When the reaction Si-C + NH3 → Si-NH2 + H-C of one molecule with one Si-C bond in amorphous SiBCN with 8 at.% H (Si28B24N54C8H10 model) (for one representative 1.81 Å Si–C bond, attacked Si coordinated by 2 N and 2 C, leaving C by 2 B and 2 Si, at 81°, 104° and 132° to the breaking bond) is calculated with r2SCAN on r2SCAN+rVV10 geometries (remark: barely checked against measurements; the glass is a bond-switching model; other bonds change too; this glass's gap and easiest reactions may be those of defects; probably about 0.2 eV too low, to judge by coupled cluster on molecules; the attacked bond doesn't fully break), the saddle-point energy (isolated molecule + pristine glass taken as zero) is 3.46 eV and the energy barrier relative to the most stable pre-reaction complex at the bond is 3.94 eV.